## HgCuAgGeTe4(213) slab (I-4)
r²SCAN+rVV10 results
surface energy: 0.46 J/m²

## V2Ni2PbO8(110) slab (I4_1cd)
r²SCAN+U results
surface energy: 0.92 J/m²

## Ti5PS4(10-12) slab (P-6m2)
PBEsol results
surface energy: 1.77 J/m²

## Sc2Zr2O (Fd-3m), (211) surface
r²SCAN+rVV10 results
surface energy: 1.19 J/m²

## ZrGeSi(131) slab (Cmcm)
r2SCAN results
surface energy: 1.40 J/m²

## AuAg2PSe4(101) slab (Pmn2_1)
r2SCAN results
surface energy: 0.18 J/m²

## ordered Hf0.5Zr0.5B2(10-13) slab (P6/mmm)
r2SCAN results
surface energy: 3.35 J/m²

## LaMg2Bi2 (P-3m1), (11-21) surface
r²SCAN+rVV10 results
surface energy: 0.59 J/m²

## Ag2BaTe2(110) slab (Pnma)
r²SCAN+rVV10 results
surface energy: 0.59 J/m²

## AuIr9Zr8Sc2Sb10(15-3) slab (Cm)
r²SCAN+rVV10 results
remark: may be polar
surface energy: 1.90 J/m²

## (C2H6)(CH4)(HCl)2(PCl2F) (P-1), (20-1) slab
r²SCAN+rVV10 results
remark: perhaps lowered by a distortion
surface energy: 0.08 J/m²

## zinc-blende CuCl(100) slab (F-43m)
r²SCAN+rVV10 results
surface energy: 0.22 J/m²

## AlIr3Ge3(103) slab (P4_12_12)
r2SCAN results
surface energy: 1.53 J/m²

## Rb2Mo3O12Se(11-22) slab (P31c)
r2SCAN results
remark: perhaps lowered by a distortion
surface energy: 0.45 J/m²

## sulvanite-type VCu3Te4(311) slab
r²SCAN+rVV10 results
remark: may be polar
surface energy: 0.69 J/m²

## trirutile Ta2NiO6(100) slab
r²SCAN+U results
surface energy: 1.34 J/m²

## HfZrOs2 (Fm-3m), (110) surface
r2SCAN results
surface energy: 2.67 J/m²

## Gd2FeOsB4 (P21/m), (101) surface
r2SCAN results
surface energy: 1.55 J/m²

## Ti(NH3)2(CH4)F4·H2O(100) slab (P1)
r²SCAN+rVV10 results
surface energy: 0.15 J/m²

## ordered KIn0.5Ga0.5Sn2(301) slab (P2_1)
r²SCAN+rVV10 results
surface energy: 0.62 J/m²

## Na3BaCa3 (P-6m2), (20-21) surface
r2SCAN results
surface energy: 0.38 J/m²

## BiCdMgBaSb(201) slab (P2/m)
r2SCAN results
surface energy: 0.34 J/m²

## MgRhIn (P42/mmc), (112) surface
r2SCAN results
surface energy: 1.22 J/m²

## Hf3C2O(0001) slab (P-3m1)
r2SCAN results
surface energy: 1.09 J/m²